Compound & System & Method & Computed energy gap [eV] & lab value \\
\hline
ReO3-type tungstic oxide & under uniaxial strain of -2% in the [110] direction & GW (G₀W₀@PBE) & 1.0 & unstrained WO3 (P21/c): band gap 2.7 eV (indirect) \\